DFT results

Compound; Symmetry; Functional; Elastic stiffness C11 [GPa]; Elastic stiffness C12 [GPa]; Elastic stiffness C13 [GPa]; Elastic stiffness C22 [GPa]; Elastic stiffness C23 [GPa]; Elastic stiffness C33 [GPa]
C14H26Cu2N4O10; P-1; r²SCAN+rVV10; 23.3; 13.5; 25.6; 29.3; 20.9; 75.0